LAK on r2SCAN geometries run on a-InGaZnO₄ (cooling rate 3 K/ps), O atom (bonded to 3 In and 1 Zn; 2.85 Å from the defect) at an O vacancy holding one H (charge +1; as H on metal; the missing O was bonded to 3 In; nearest metals In at 2.1 Å, In at 2.1 Å, In at 2.2 Å, Zn at 2.9 Å and Ga at 3.4 Å) (remark: such values missed their lab check; a learned potential made the glass) finished: ¹⁷O C_Q = -2.87 MHz